Simulation summary

Q: What does HSE06+BSE give for RbScHgBr6 [P312]?
A: The electron–hole binding energy of the lowest direct excitonic state is 1.022 eV and the lowest bright exciton energy is 2.204 eV.